DFT results

crystal & space group & system & method & remark & result \\
\hline
hexagonal Sc₃Rh₂In₃ & P6̄2m, No. 189 & (101̄0) slab, 19.2 Å thick layer & r2SCAN meta-GGA & - & electron work function 3.48 eV \\
orthorhombic RuNi₅ & Pmmn, No. 59 & (010) slab, 15.0 Å thick layer & r2SCAN meta-GGA & - & average nearest-neighbour interatomic distance 2.452 Å; vertical distance between the film's topmost and bottommost nuclei 13.62 Å; minimum atomic pair distance r_min 2.401 Å \\
tetragonal FeRhPd & P4/nmm, No. 129 & (110) slab, 5.7 Å thick layer & DFT (PBEsol) & - & electron work function 4.90 eV \\
monoclinic PtPdTe₂Se₂ & Pc, No. 7 & neutral Pd_{Te} (next to 1 Pd, 2 Pt and 1 Se), 24-atom supercell & r2SCAN meta-GGA & - & mean outward relaxation of the nearest neighbours around the defect -0.010 Å; largest host-atom relaxation distance 0.435 Å \\
CsInBr3 & R-3 & (10-10) surface, 4.7 Å film & DFT (PBEsol) & - & average nearest-neighbour interatomic distance 2.792 Å; vertical distance between the film's topmost and bottommost nuclei 4.290 Å; minimum atomic pair distance r_min 2.507 Å \\
In3Al3As4Sb2 & Cm & neutral Sb interstitial, 36-atom cell & r2SCAN meta-GGA & - & largest host-atom relaxation distance 1.588 Å \\
W2O3Br4 & C2/m & - & rev-vdW-DF2 & - & volume 23.0 Å3/atom \\
tetragonal ZrCo₂P₂ & I4/mmm, No. 139 & (100) slab, 5.5 Å thick layer & r2SCAN meta-GGA & doubtful: it includes the strain energy of another functional's geometry & surface energy per unit area 2.12 J/m² \\
W2RuSe4 & P-1 & - & HSE06 hybrid DFT & - & volume 21.6 Å3/atom \\
WC-type vanadium nitride & - & - & N12 & - & electronic DOS in a window of about ±0.4 eV centered on the Fermi energy 0.267 states/eV per atom \\
trigonal Zr₃PdAl₃Ge₂ & P31m, No. 157 & Zn_{Ge}, 1-in-6 replacement & PET-OMAD-S (machine-learned potential) & - & substitution energy E_sub 0.56 eV \\
orthorhombic FePd₅ & Cmmm, No. 65 & - & HSE06 hybrid DFT & - & electronic DOS in a window of about ±0.2 eV centered on the Fermi energy 0.428 states/eV per atom; degree of spin polarisation around EF -60.08 %; maximum atom-resolved spin moment 3.845 μ_B \\